DFT results

clean AlN(101̄0) slab, surface Al atom (bonded to 3 N, and to W of the adsorbate; 0.1 Å above the adsorbate-free surface's top heavy atom) beside reacted W(CO)6 (split into C6O5W (on Al and N) and O (on Al)), areal coverage of 1.08 per square nanometer by PBEsol ΔSCF on r²SCAN+rVV10 geometries (remark: its lab check passed, but had no case like this; its calibration, in a metal, may not carry over; other products may be lower) => EB(Al 2p3/2) (adsorbate-free surface E_vac = 0, calibrated to one experimental line) 78.57 eV
bare (111)-oriented aluminum surface, surface Al atom (bonded to 6 Al, and to 2 O of the adsorbate; 0.4 Å above the adsorbate-free surface's top heavy atom) beside reacted H2O2 (split into H2O (on Al) and O (on Al)), areal coverage of 0.91 per square nanometer by r²SCAN ΔSCF on r²SCAN+rVV10 geometries (remark: its lab check passed, but had no case like this; other products may be lower) => Al 2p3/2 core-level binding energy relative to EF (calibrated against one experimental peak) 73.67 eV, XPS chemical shift of Al 2p3/2 from the substrate component 1.02 eV, Al 2p3/2 BE shift from the substrate line (initial-state part only) 0.80 eV, final-state contribution to the Al 2p3/2 core-level shift relative to the substrate peak 0.22 eV
bare α-Al2O3(0001), surface Al atom (bonded to 3 O, and to Cl of the adsorbate; 0.5 Å above the adsorbate-free surface's top heavy atom) beside reacted SiMe2Cl2 (split into C2H6ClSi (on O) and Cl (on Al)), coverage 0.73 per nm² by PBEsol ΔSCF on r²SCAN+rVV10 geometries (remark: its lab check passed, but had no case like this; its calibration, in a metal, may not carry over; other products may be lower) => EB(Al 2p3/2) (adsorbate-free surface E_vac = 0, calibrated to one experimental line) 77.82 eV
F-terminated Si(100)-(2×1) (one F per dimer atom), Al atom (in C4H10Al; bonded to 2 C, and to 2 F of the surface) of reacted AlEt3 (split into C4H10AlF (with F from the slab, on F) and C2H5 (on Si)), areal coverage of 0.85 per square nanometer by r²SCAN ΔSCF on r²SCAN+rVV10 geometries (remark: its lab check passed, but had no case like this; its calibration, in a metal, may not carry over; other products may be lower) => EB(Al 2p3/2) (adsorbate-free surface E_vac = 0, calibrated to one experimental line) 79.48 eV